Calculated properties

Within r2SCAN+rVV10, the reaction P=O + HCl → P(Cl)-OH of one molecule with one P=O bond in PSG with a 1:8 P:Si atomic ratio (modeled as Si32P4O74) (at one 1.45 Å bond picked for a low transition state, with the attacked P bonded to 4 O, and the double bond's O to 1 P, with the molecule beside it, before it reacts) (remark: the glass is a bond-switching model) is found to have an attacked-P to double-bond-O distance of 1.46 angstrom, a distance of the molecule's chlorine atom from the attacked phosphorus atom of 3.62 angstrom, a distance between the attacking molecule's chlorine and the transferring hydrogen of 1.32 angstrom and a double-bond O···transferred H distance of 1.76 angstrom.